Simulation summary

PdPtSe4 [P21/c, monoclinic]
functional: PBE
remark: doubtful: it includes the strain energy of another functional's geometry
E_f: -0.2 eV atom⁻¹

Ti2Si2N4SO [Cm, monoclinic]
functional: LDA
remark: doubtful: it includes the strain energy of another functional's geometry
E_f: -1.7 eV atom⁻¹

GaAl3As4 [Pm, monoclinic]
functional: SCAN
remark: doubtful: it includes the strain energy of another functional's geometry
E_f: -0.5 eV atom⁻¹

Sc2In2AlN5 [C2/m, monoclinic]
functional: PBEsol
E_f: -1.0 eV atom⁻¹